DFT results

Zn2AuInSn2Te8 (P222) by r²SCAN+rVV10 => crystal density 6.17 g/cm3, decomposition energy (negative if stable) 48 meV per atom, cohesive energy of the solid 2.91 eV per atom
tetragonal Ag₄MgBeSi₂Se₈ (P-4, tetragonal) by r²SCAN => crystal density 5.05 g/cm3, decomposition energy (negative if stable) 22 meV per atom, cohesive energy of the solid 3.46 eV per atom
rhombohedral CuGeAsSe (R3m, rhombohedral) by r²SCAN => crystal density 5.52 g/cm3, decomposition energy (negative if stable) -4 meV per atom, DOS at the Fermi level 0.12 per eV per atom
orthorhombic VB₂O₄ (Pbcn, orthorhombic) by r²SCAN+U => crystal density 3.20 g/cm3, decomposition energy (negative if stable) 104 meV per atom
tetragonal tantalum orthoborate (I4₁/a, tetragonal) by r²SCAN => crystal density 8.71 g/cm3, decomposition energy (negative if stable) 208 meV per atom, cohesive energy of the solid 6.97 eV per atom; vs observed: TaBO4 (behierite, I41/amd): density 7.86 g/cm³
rhombohedral Bi₂FeInO₆ (R3, rhombohedral) by r²SCAN+U => crystal density 8.39 g/cm3
CsTi2SbO6 (P-1) by r²SCAN => crystal density 4.19 g/cm3, decomposition energy (negative if stable) 26 meV per atom, cohesive energy of the solid 5.60 eV per atom
TiVON (P4/mmm) by r²SCAN => crystal density 5.62 g/cm3, decomposition energy (negative if stable) 141 meV per atom, cohesive energy of the solid 6.27 eV per atom, DOS at the Fermi level 0.35 per eV per atom
tetragonal Sr₄RuSi (P4/nmm, tetragonal) by GGA-PBEsol => crystal density 3.51 g/cm3, DOS at the Fermi level 1.09 per eV per atom
trigonal Re₄O (P-3m1, trigonal) by r²SCAN => crystal density 18.31 g/cm3, cohesive energy of the solid 7.10 eV per atom, DOS at the Fermi level 0.435 per eV per atom
B1 scandium monosulphide by r²SCAN => crystal density 3.62 g/cm3, decomposition energy (negative if stable) 16 meV per atom, cohesive energy of the solid 5.60 eV per atom, DOS at the Fermi level 0.51 per eV per atom; vs observed: density 3.59 g/cm³ (pycnometry)
cubic Ta₇MnFe₈Sb₈ (F-43m, cubic) by r²SCAN => crystal density 11.01 g/cm3, cohesive energy of the solid 5.01 eV per atom
tetragonal SrIr₂Ge₂ (I4/mmm, tetragonal) by r²SCAN+rVV10 => crystal density 10.93 g/cm3, decomposition energy (negative if stable) -101 meV per atom, cohesive energy of the solid 5.77 eV per atom, DOS at the Fermi level 0.24 per eV per atom
rhombohedral LiCa₂C₆S₂ (R3m, rhombohedral) by GGA-PBEsol => crystal density 2.34 g/cm3, decomposition energy (negative if stable) 55 meV per atom, DOS at the Fermi level 0.16 per eV per atom
Li13Mg3Pd5Ge5Te3 (R3m) by GGA-PBEsol => crystal density 4.98 g/cm3, decomposition energy (negative if stable) 33 meV per atom, DOS at the Fermi level 0.24 per eV per atom
tetragonal ZnGa₂SnP₄ (I-42m, tetragonal) by r²SCAN => crystal density 4.34 g/cm3, decomposition energy (negative if stable) 7 meV per atom, cohesive energy of the solid 3.39 eV per atom